{"formula": "breakdown of Mo(PF3)2 already adsorbed on molybdenum (110) into Mo(PF3)* and PF3*", "xc": "harmonic transition-state theory on rev-vdW-DF2", "remark": "this method missed its lab check on barriers; only an estimate, as no saddle converged", "log10 of the forward rate constant in s⁻¹ (200 °C)": 8.1, "log10 of the forward rate constant in s⁻¹ (300 °C)": 8.8, "log10 of the forward rate constant in s⁻¹ (400 °C)": 9.3, "log10 of the backward rate constant in s⁻¹ (300 °C, per site at unit coverages)": 11.9}
{"formula": "the reaction CNCO* → CN* + CO* on Ru(10-15)", "xc": "harmonic transition-state theory on RPBE//rev-vdW-DF2", "remark": "no saddle was found on the path", "log10 of the forward rate constant in s⁻¹ (200 °C)": 13.0, "log10 of the forward rate constant in s⁻¹ (300 °C)": 13.1, "log10 of the forward rate constant in s⁻¹ (400 °C)": 13.1, "log10 of the backward rate constant in s⁻¹ (300 °C, per site at unit coverages)": 2.3}